DFT results

* SiGe in Iba2, (100) surface, 10.2 Å film, hydrogen-capped: DFT (r2SCAN) excess energy per unit surface area vs. the bulk and free H₂ molecules 0.134 J/m2
* LiGaS2 in R3m: DFT (r2SCAN) (remark: doubtful: it includes the strain energy of another functional's geometry) E_f -1.02 eV per atom